PtZrHfTe₆ [P3m1, trigonal] by rVV10 => B_0 35 GPa
AlZn₂ [Cmmm, orthorhombic] by PBEsol => density of states within about 0.2 eV of the Fermi energy 0.282 states/eV per atom
Zn₂MgSeTe₂ [P3m1, trigonal] by PBEsol => lowest zone-centre optic mode frequency (negative when imaginary) 35.39 1/cm
ordered Sr₀.₅Ca₀.₅Au [Fm-3m, cubic] by PBEsol => electron-phonon resistivity at 300 K 12.7 μΩ cm
LiSrBi [P4/nmm] by PBEsol => enthalpy of formation -0.86 eV atom⁻¹
ordered Sr₀.₅Ba₀.₅O₂ [C2, monoclinic], same cell size and shape as SrCaO₄ by PBEsol (remark: doubtful: this method may have relaxed the cell to another structure than the given one) => lowest zone-centre optic mode frequency (negative when imaginary) 80.23 1/cm, ε_∞ (isotropic average) 3.867
MgHg2Te3 [Imm2] by GW (G0W0 from HSE06) => calculated electronic band gap 1.22 eV
Al₅Pt₄Rh [P4/m, tetragonal] by PBEsol => B_0 194 GPa